Within HSE, diyttrium triselenide (space group No. 15) is found to have a theoretical E_gap of 2.17 eV. MgHN (space group No. 40) was studied in HSE, where its theoretical E_gap equals 3.94 eV. TaNb3As4Se4 (space group No. 5) was studied in GGA-PBEsol, where its theoretical E_gap equals 0.00 eV. The (010) surface of MgPdF4 (space group Cmmm) (13.3 Å film) was studied in HSE, where its theoretical E_gap equals 0.00 eV. Sc5Ru4Rh (space group No. 123) was studied in r²SCAN, where its theoretical E_gap equals 0.00 eV. MgZnO2 (space group No. 51) was studied in GW (G0W0@r2SCAN), where its theoretical E_gap equals 4.89 eV. When Mg0.5Zn0.5O (alloy) is measured, the band gap is 4.5 eV (film). Nb6Ru7 (space group No. 166) was studied in HISS, where its theoretical E_gap equals 0.00 eV. Mg2AgGaS4 (space group Fmm2) was studied in GGA-PBEsol, where its theoretical E_gap equals 2.06 eV.